{"formula": "Sn3GeSi2N8", "sg": "Pm", "xc": "DFT (PBEsol)", "lattice constant a [Å]": 8.248, "unit-cell parameter b [Å]": 3.179, "c-axis length [Å]": 8.304, "interaxial angle β in the conventional cell [degrees]": 118.7}